r²SCAN ΔSCF on r²SCAN+rVV10 geometries gives a surface Ti atom (bonded to 5 O, and to S of the adsorbate; 0.8 Å below the adsorbate-free surface's top heavy atom) beside intact adsorbed BuSH on clean anatase TiO2(101) surface (0.86 nm⁻² coverage) (remark: its lab check passed, but had no case like this; its calibration, in a metal, may not carry over; less sure for a transition metal in a compound) a binding energy Eb of the titanium 2p3/2 level with respect to the vacuum level of the surface without adsorbates (calibrated to one measured line) of 463.25 eV.

RPBE ΔSCF on r²SCAN+rVV10 geometries predicts that a surface Ti atom (bonded to 9 Ti, and to C and O of the adsorbate; level with the adsorbate-free surface's top heavy atom; one of 3 alike) beside the adsorbed product of the step CoCp(CO)2 → Co(C5H5)(CO)* + CO* on uncovered (0001) face of titanium (0.84 nm⁻² coverage) (remark: its lab check passed, but had no case like this; the product may have lower forms) has a Ti 2p3/2 BE (vs. EF, one-point calibration to experiment) of 453.78 eV and a XPS chemical shift of Ti 2p3/2 from the substrate component of 0.04 eV.

PBEsol ΔSCF on r²SCAN+rVV10 geometries gives a surface Ti atom (bonded to 5 N and H; 0.1 Å below the adsorbate-free surface's top heavy atom; one of 3 alike) beside the adsorbed product of the step SiH3(NSi2H6) → SiH3* + NSi2H6* on bare, unpassivated (100) TiN (0.86 nm⁻² coverage) (remark: its lab check passed, but had no case like this; the program warned about the relaxation's electronic state; its calibration, in a metal, may not carry over; the product may have lower forms) a Ti 2p3/2 BE (vs. EF, one-point calibration to experiment) of 454.76 eV.

PBEsol ΔSCF on r²SCAN+rVV10 geometries gives a Ti atom (bonded to 4 Br, and to O of the surface) of intact adsorbed TiBr4 on Si(100)-(2×1), with one OH and one H on each dimer, and every OH on the same side of the row (coverage 0.85 per nm²) (remark: its lab check passed, but had no case like this; the surface is metastable, as it has a lower form; its calibration, in a metal, may not carry over; less sure, as electrons probably drifted into a level that the hole pulls down; less sure for a transition metal in a compound) a binding energy Eb of the titanium 2p3/2 level with respect to the vacuum level of the surface without adsorbates (calibrated to one measured line) of 461.04 eV.

RPBE ΔSCF on r²SCAN+rVV10 geometries predicts that a surface Ti atom (bonded to H and 8 Si; level with the adsorbate-free surface's top heavy atom) beside intact adsorbed SiH(NMe2)3 on bare C54-TiSi2(001) (coverage 0.64 per nm²) (remark: its lab check passed, but had no case like this; the thin slab distorts; the surface is metastable, as it has a lower form; its calibration, in a metal, may not carry over) has a Ti 2p3/2 BE (vs. EF, one-point calibration to experiment) of 453.82 eV.